Within HSE06 on r2SCAN+rVV10 geometries, P-doped wurtzite Al0.67Sc0.33N (4.17% anion substitution) (stress-free, one quasi-random Al32Sc16P2N46 cell, uniform polarization reversal through the layered hexagonal structure) is found to have a calculated energy band gap (at the transition state) of 2.7 eV. Within HSE06 on r2SCAN+rVV10 geometries, polar orthorhombic (Pca21) HfO2 with Si on 6.25% of the cation sites and Sn on 6.25% of the cation sites (stress-free, one quasi-random Hf28Si2Sn2O64 cell, lowest unconstrained path found for polarization reversal in 32 formula units) (remark: the polar phase is strongly distorted; the saddle is unconfirmed) is found to have a calculated energy band gap (at the transition state) of 6.0 eV. Al-doped ferroelectric ZrO2 (Pca21, 12.5% cation substitution, 3.12% of O sites vacant for charge compensation) with dopants filling adjacent (001) cation planes one after another (stress-free, Zr28Al4O62 cell) was studied in HSE06 on r2SCAN+rVV10 geometries (remark: not checked against measurements; the polar phase is strongly distorted), where its calculated energy band gap (counting any defect levels) equals 5.3 eV. Within HSE06 on r2SCAN+rVV10 geometries, zinc blende ZnO co-doped with 8.33% Na and 8.33% In on the cation sites (stress-free, one quasi-random Zn40Na4In4O48 cell) (remark: this method missed its lab check) is found to have a calculated energy band gap (counting any defect levels) of 1.9 eV. polar orthorhombic (Pca21) Hf0.5Zr0.5O2 with Ca on 6.25% of the cation sites and compensating vacancies on 3.12% of the O sites ((111) film at 0% biaxial strain, one quasi-random Hf15Zr15Ca2O62 cell, lowest unconstrained path found for polarization reversal in 32 formula units) was studied in HSE06 on r2SCAN+rVV10 geometries, where its calculated energy band gap (at the transition state) equals 5.2 eV. the polar Pca2₁ phase of HfO2 with 12.5 cat.% Ti ((111) film at -2% biaxial strain, one quasi-random Hf28Ti4O64 cell, uniform polarization reversal with the polar and spacer layers swapping roles) was studied in HSE06 on r2SCAN+rVV10 geometries, where its calculated energy band gap (at the transition state) equals 4.9 eV. the antipolar Pbca phase of Hf0.75Zr0.25O2 with Ca substituted on 3.12% of the cation sites and 1.56% of the O sites vacant for charge compensation (stress-free, one quasi-random Hf23Zr8CaO63 cell) was studied in DFT (PBEsol) (remark: not checked against measurements), where its calculated energy band gap (counting any defect levels) equals 3.9 eV. a bilayer of GaSe-type GaInS2 (S-Ga-In-S from the bottom) on SnSe2 in AbC BaaB stacking (sites lettered from the bottom, anions in capitals, strained to a common lattice) was studied in HSE06 on r2SCAN+rVV10 geometries (remark: not checked against measurements), where its calculated energy band gap equals 1.4 eV.